DFT results

* ZrMoS3Te (P3m1): r2SCAN+rVV10 mean atomic volume 22.1 Å3/atom
* MgNb2S6 (#12): GGA-PBEsol mean atomic volume 25.0 Å3/atom
* AlAsBiIn (#59): GGA-PBEsol mean atomic volume 23.9 Å3/atom
* InN6Sc2Y3 (#10): HSE mean atomic volume 13.2 Å3/atom